Computed values

When a substitutional nickel impurity at the copper site in CuRh3 [I4/mmm] (1 in 8) is calculated with r2SCAN meta-GGA, the a is 3.744 Å, the cell parameter along the c axis is 7.539 Å, the ⟨dNN⟩ (dopant site, 12-fold coordination) is 2.642 Å and the volume change per atom is -0.230 %.

When MgSrBaH6 [P3m1] is calculated with HSE06 hybrid DFT, the formation energy from the elements is -0.49 eV per atom.

We ran r2SCAN meta-GGA on Ti2Mn3Si [P63/mmc] and found that its a is 4.727 Å and its cell parameter along the c axis is 7.779 Å.

When a 2D slab of ordered BiSbS1.5Se1.5 [Pmc2_1] (1 layer) is calculated with r2SCAN+D3(BJ), the reciprocal of the direction-averaged inverse hole effective mass is 1.046 m₀.

When a substitutional lanthanum impurity at the strontium site in Sn4In2PdSr2 [I4/mmm] (1 in 8) is calculated with r2SCAN meta-GGA, the DOS within ~0.4 eV of EF is 0.466 states/eV per atom.

When ordered Zn0.5Cd0.5GePAs [C2] is calculated with AM05, the reciprocal of the direction-averaged inverse hole effective mass is 0.107 m₀.

When NbW3Ni4Ge4 [Pm] is calculated with HSE06 hybrid DFT, the DOS within ~0.4 eV of EF is 0.296 states/eV per atom and the energy of mixing ΔE_mix (reference states: NbNiGe and WNiGe, both in space group Pnma) is -11.30 meV/atom.

When a substitutional antimony impurity at the palladium site (10-fold site) in Pd3S [Cmcm] (4.17% Sb) is calculated with DFT-LDA, the DOS within ~0.4 eV of EF is 0.572 states/eV per atom.